Simulation summary

r2SCAN predicts that ScIn₂Ga₄AlAs₈ (No. 6) has a directional harmonic mean hole mass ⟨1/mh*⟩⁻¹ of 0.192 m_e and an E_mix (ref. In₃Ga₄AlAs₈ and Sc₃Ga₄AlAs₈, both Pm) of 2.668 meV atom⁻¹.